We ran RPBE//r2SCAN+rVV10 on the reaction H2(g) + Cl* → H* + HCl(g) (exchange with a surface group; the molecule's H atom bonds to the surface group's Cl atom, and the rest of the molecule stays on the surface) at a surface Al atom on otherwise clean AlN(11-20) (a neighbouring N bears H, 1.07 nm² cell) (remark: not checked against measurements) and found that its adsorption energy before reaction (negative if bound) is -0.05 eV and its reaction energy (from the separated reactants to the separated products) is 1.55 eV.